Compound	System	Theory	Remark	Stable charge state q for E_F anywhere in the Si0.75Ge0.25 band gap [e]
Si dangling bond (backed by two O and one Si) with added S near the interface of SiO2 on Si0.75Ge0.25(110) strained to Si	1.4 Å into the amorphous SiO2 from interface 1	DFT (r2SCAN)	one site in one model; shallow levels aren't counted; a lower structure may be missing; the passivant also bonds to other atoms	-1